Simulation summary

When a neutral Li-site vacancy (V_{Li}) (site 1 of 2) in lithium orthogermanate (Li4GeO4) [Cmcm] (36-site supercell) is calculated with DFT (PBEsol), the total spin moment per cell is 1 Bohr magnetons and the largest atomic spin magnetic moment is 0.128 Bohr magnetons.